## Ti6GaSb (P-6m2), P = 10 GPa
r²SCAN results
DOS within ~0.2 eV of EF: 0.878 states/eV per atom

## AgMn4O8 (R-3m), ε_[11-20] = +2.4%, uniaxial
MACE-MPA-0 (machine-learned potential) results
volume per atom: 13.7 Å3/atom